Computed values

1. TaNbO5 (P21/m): LAK calculated widest gap near the Fermi level 2.517 eV, calculated gap between filled and empty levels 2.517 eV
2. ordered In₀.₅Al₀.₅Sb (P3m1, trigonal), neutral Al_Sb center (site 6 of 6), 36-atom cell: DFT (PBEsol) mean outward shift of the defect site's first shell of neighbours -0.130 Å, largest shift of a host atom 0.233 Å